Calculated properties

HSE06 gives SrAg₂Al₃ in No. 191 (remark: without LO-TO splitting) a highest zone-center phonon of 341 cm-1.
r2SCAN predicts that chalcopyrite CuBS₂ ((100) in-plane biaxial strain of +2.25%, no out-of-plane cell relaxation) has a lowest optical phonon at the zone centre (negative if imaginary) of 99.30 cm⁻¹, a mean electronic relative permittivity of 7.724 and a long-wavelength refractive index (mean over directions) of 2.779.